We ran DFT (r2SCAN) on double perovskite Ba2CdO6Re and found that its main component Vzz of the EFG tensor at O is 4.16 ×10²¹ V/m², its asymmetry parameter of the electric field gradient at O is 0.57, its absolute value of the nuclear quadrupole coupling constant of oxygen is 2.57 MHz and its O NQR frequency ν_NQR (highest line) is 0.732 MHz.